Simulation summary

DFT (r2SCAN) gives a Si_C (q = 0) center in rhombohedral Ge4Si3C (space group R3m) (relative to the pure elements, supercell of 32 atoms) a ΔEf of -2.81 eV.
DFT (PBE) predicts that a neutral N vacancy (site 3 of 6) in InGaAl4N6 (space group Cm) (36-atom cell, from the pure elements) has a ΔEf of 4.85 eV.
PET-OMat-S (machine-learned potential) predicts that a V_Al (q = 0) center (site 2 of 2) in triclinic MnZnAl4Te8 (space group P1) (relative to the pure elements, supercell of 28 atoms) has a ΔEf of 2.55 eV.
PET-MAD-S 1.6 (machine-learned potential) gives a V_C (q = 0) center (site 3 of 3) in rhombohedral Hf2Zr2C3 (space group R3m) (relative to the pure elements, supercell of 28 atoms) a ΔEf of 1.86 eV.
r2SCAN+D3(BJ)-ATM gives an As_i (q = 0) center in rhombohedral InAlPAs (space group R3m) (relative to the pure elements, supercell of 32 atoms) (remark: doubtful: it includes the strain energy of another functional's geometry) a ΔEf of 3.12 eV.
DFT (PBE) gives a V_Na (q = 0) center in C15 NaPt2 (24-atom host supercell, Pt-rich regime) a ΔEf of 1.24 eV.
DFT (r2SCAN) predicts that a V_As (q = 0) center (next to 2 Al) in orthorhombic Ba3AlAs3 (space group Cmce) (relative to the pure elements, supercell of 28 atoms) (remark: doubtful: it includes the strain energy of another functional's geometry) has a ΔEf of 3.28 eV.
PET-OMat-S (machine-learned potential) gives a neutral Se vacancy (site 1 of 3) in a sheet of PdNb2S3Se3 (27-atom cell, from the pure elements) a ΔEf of 1.73 eV.
DFT (PBEsol) predicts that a V_Ag (q = 0) center (next to 4 Ca and 8 Sn) in tetragonal CaHfAg2Sn4 (space group P4/mmm) (relative to the pure elements, supercell of 32 atoms) has a ΔEf of 0.30 eV.
revPBE+D3 gives a V_S (q = 0) center in trigonal ordered CdS0.5Se0.5 (space group P3m1) (relative to the pure elements, supercell of 36 atoms) (remark: doubtful: it includes the strain energy of another functional's geometry) a ΔEf of 3.12 eV.
PET-MAD-S 1.6+D3(BJ) (machine-learned potential) gives a V_N (q = 0) center (site 2 of 4) in α-germanium(IV) nitride (28-atom host supercell, Ge-rich regime) a ΔEf of 2.57 eV.
PW91 gives a V_Ga (q = 0) center (site 2 of 3) in trigonal InGa3As2Sb2 (space group P3m1) (referenced to the elemental phases, 32 atoms per supercell, biaxial ε∥ = +1.6% in (0001)) (remark: doubtful: it includes the strain energy of another functional's geometry) a ΔEf of 2.16 eV.
PET-OMat-S (machine-learned potential) gives a V_In (q = 0) center in tetragonal Ca4In2N (space group I41/amd) (relative to the pure elements, supercell of 28 atoms) a ΔEf of 1.73 eV.
DFT (PBEsol) gives a neutral Hf vacancy in HfZrO4 (space group P-4m2) (24-atom cell, from the pure elements) (remark: doubtful: it includes the strain energy of another functional's geometry) a ΔEf of 16.81 eV.
DFT (r2SCAN) predicts that a V_Al (q = 0) center in monoclinic In3Al2GaN6 (space group Cm) (relative to the pure elements, supercell of 36 atoms) (remark: doubtful: it includes the strain energy of another functional's geometry) has a ΔEf of 8.91 eV.
PET-OMat-S (machine-learned potential) predicts that a neutral Si vacancy in SiC7 (space group P-42m) (under -1% of biaxial strain in the (001) plane, 32-atom cell, C-rich) has a ΔEf of 7.11 eV.
DFT (PBE) predicts that a V_N (q = 0) center (next to 2 Ge, 1 Si and 1 Sn) in rhombohedral Ge3Sn2SiN8 (space group R-3m) (relative to the pure elements, supercell of 28 atoms) has a ΔEf of 1.50 eV.
LAK predicts that a Cu_Ru (q = 0) center in rhombohedral RuCuAl4 (space group R-3m) (relative to the pure elements, supercell of 24 atoms) (remark: doubtful: it includes the strain energy of another functional's geometry) has a ΔEf of 0.61 eV.
PET-OMat-S (machine-learned potential) predicts that a V_Ru (q = 0) center in cubic RuCuAl (space group F-43m) (relative to the pure elements, supercell of 24 atoms) has a ΔEf of -1.00 eV.
DFT-LDA predicts that a Sb_Mg (q = 0) center (site 5 of 7) in orthorhombic Mg14SnSb (space group Amm2) (relative to the pure elements, supercell of 32 atoms) (remark: doubtful: it includes the strain energy of another functional's geometry) has a ΔEf of -0.42 eV.
r2SCAN+rVV10 gives a V_Ga (q = 0) center (site 3 of 3) in monoclinic ScGa3Al2N6 (space group Cm) (relative to the pure elements, supercell of 36 atoms) (remark: doubtful: it includes the strain energy of another functional's geometry) a ΔEf of 7.43 eV.
DFT-LDA predicts that a neutral Ga-on-As antisite (next to 4 In) in InGaAs2 (space group P3m1) (32-atom cell, from the pure elements) (remark: doubtful: it includes the strain energy of another functional's geometry) has a ΔEf of 1.32 eV.
DFT (r2SCAN) gives a F_i (q = 0) center in cubic Y3AlN4 (space group P-43m) (relative to the pure elements, supercell of 32 atoms) a ΔEf of -4.59 eV.
SevenNet-0 (machine-learned potential) predicts that a neutral Nb vacancy in NbWS4 (space group P-6m2) (24-atom cell, from the pure elements) (remark: doubtful: it includes the strain energy of another functional's geometry) has a ΔEf of 4.44 eV.
DFT (PBEsol) gives a neutral Si vacancy (site 3 of 5) in CSi7 (space group Amm2) (32-atom cell, Si-rich) a ΔEf of 1.91 eV.
DFT (r2SCAN) gives a neutral Zn vacancy (site 2 of 4) in 8H-ZnS (space group P63mc) (48-atom cell, S-rich) a ΔEf of 2.67 eV.
LAK gives a Pt_i (q = 0) center in orthorhombic platinum digermanide (space group Pnnm) (24-atom host supercell, Pt-rich regime) (remark: doubtful: it includes the strain energy of another functional's geometry) a ΔEf of 1.43 eV.
PET-OMat-S (machine-learned potential) predicts that a V_As (q = 0) center (next to 2 Al and 2 Ga) in orthorhombic ordered Ga0.2Al0.8As (space group Imm2) (relative to the pure elements, supercell of 30 atoms) has a ΔEf of 3.38 eV.
DFT (PBE) predicts that a neutral Ga vacancy in InGaAsBi (space group R3m) (28-atom cell, from the pure elements) has a ΔEf of 1.52 eV.
MACE-MPA-0 (machine-learned potential) predicts that a Si_Ni (q = 0) center in cubic nickel disilicide (space group Fm-3m) (24-atom host supercell, Ni-rich regime) has a ΔEf of 3.47 eV.
DFT (PBE) predicts that a V_W (q = 0) center in MnP-type tungsten monophosphide (32-atom host supercell, P-rich regime) has a ΔEf of 0.19 eV.
rev-vdW-DF2 predicts that a V_N (q = 0) center (site 2 of 2) in hexagonal boron nitride (space group P-6m2) (48-atom host supercell, N-rich regime) has a ΔEf of 7.92 eV.